DFT results

- SnSiO4 (space group P312), +3% biaxial strain in the (0001) plane: rigid-ion Morse (force field) strain energy Es 13.78 meV/atom, half-trace of the in-plane stress tensor (compression negative) 3.445 GPa
- LiCa2AgCl6 (space group R3), +1% biaxial strain in the (0001) plane: GGA-PBEsol strain energy Es 0.348 meV/atom, half-trace of the in-plane stress tensor (compression negative) 0.416 GPa